Calculated properties

tetragonal Ga$_2$Te$_3$ (I4$_1$md, No. 109) | PBEsol | volume: 34.4 Å³ per atom
orthorhombic Ti$_3$Ta$_6$MoW$_2$ (Immm, No. 71) | r²SCAN | volume: 17.2 Å³ per atom
trigonal InAl$_3$P$_3$Sb (P3m1, No. 156) | LDA | volume: 23.1 Å³ per atom
Y2NBi (P4/nmm) | r²SCAN | volume: 23.4 Å³ per atom
tetragonal Cs$_2$ZnF$_5$ (P4/mmm, No. 123), -2% biaxial strain parallel to (001) | r2SCAN+SOC | volume: 20.8 Å³ per atom
InSb3Se4Te2 (R3m) | rVV10 | volume: 29.6 Å³ per atom
rhombohedral LaOH (R$\bar{3}$m, No. 166) | MS0 | volume: 15.6 Å³ per atom
rhombohedral Sc$_2$LaAl$_9$ (R$\bar{3}$m, No. 166) | r²SCAN | volume: 18.8 Å³ per atom